Sr2Ag (I4/mcm), (101) surface, 13.2 Å film | r2SCAN+SOC | density of electronic states g(E) within roughly 0.2 eV on either side of the Fermi level: 0.804 states/eV per atom
(110) intermetallic ZrPd2In surface (P4/mmm, tetragonal), 7.2 Å thick | LDA (VWN) | density of electronic states g(E) within roughly 0.2 eV on either side of the Fermi level: 0.758 states/eV per atom
YScCu (I4mm), (110) surface, 11.7 Å film | SOGGA | density of electronic states g(E) within roughly 0.2 eV on either side of the Fermi level: 1.447 states/eV per atom
Ag13In2 (P-1), (110) surface, 7.8 Å film | r2SCAN+SOC (remark: doubtful) | density of electronic states g(E) within roughly 0.2 eV on either side of the Fermi level: 0.378 states/eV per atom
indium selenide In3Se4 (C2/m, monoclinic), (110) facet, 7.6 Å thick | SCAN+rVV10 | density of electronic states g(E) within roughly 0.2 eV on either side of the Fermi level: 0.300 states/eV per atom
Ti5In4Ga (P4/mmm), (110) surface, 4.1 Å film | PBEsol | density of electronic states g(E) within roughly 0.2 eV on either side of the Fermi level: 2.295 states/eV per atom
(110) intermetallic Fe3PtPd2 surface (Pmmm, orthorhombic), 4.3 Å thick | r2SCAN | density of electronic states g(E) within roughly 0.2 eV on either side of the Fermi level: 0.657 states/eV per atom | largest on-site spin moment: 3.245 μB
intermetallic Sr5Ca2 (C2/m, monoclinic) | r2SCAN+D4 | density of electronic states g(E) within roughly 0.2 eV on either side of the Fermi level: 1.242 states/eV per atom